Calculated properties

1. W2Mo2SeTe7 (space group Pm): r2SCAN (remark: doubtful: it includes the strain energy of another functional's geometry) enthalpy of formation -0.23 eV per atom
2. cubic perovskite CsCdF3 (space group Pm-3m), +2% biaxial strain in the (001) plane: PBEsol atomic volume 18.4 Å³ per atom